DFT results

According to DD-r²SCAN, Mg on Si's site next to a vacancy of O in alpha-quartz SiO2 (P3221) (net spin 0 μB at charge +2 and 1 μB at charge +1, in a metastable form at charge +1) (remark: it has rearranged away from the named sites; a lower electronic state was found; an unsure charge correction; one vibration describes it poorly; such values missed their lab check) has a Huang Rhys factor (charge +2, from the geometry of charge +1) of 91, an effective phonon energy (charge +2, along the +2/+1 configuration coordinate) of 50 meV, a Huang Rhys factor (charge +1, from the geometry of charge +2) of 270, an effective phonon energy (charge +1, along the +2/+1 configuration coordinate) of 19 meV and an emission width at 0 K (electron capture at charge +2) of 0.95 eV.
According to HSE06, a defect pair of Hf-site Si and Hf-site Si in monoclinic HfO2 (net spin 0 μB at charge -2 and 1 μB at charge -3, in a metastable form at charge -2) (remark: a lower electronic state was found; one charge is never the lowest (negative U); the pair isn't bound at some charges; one vibration describes it poorly; such values missed their lab check) has a Huang Rhys factor (charge -2, from the geometry of charge -3) of 42, an effective phonon energy (charge -2, along the -2/-3 configuration coordinate) of 47 meV and an effective phonon energy (charge -3, along the -2/-3 configuration coordinate) of 27 meV.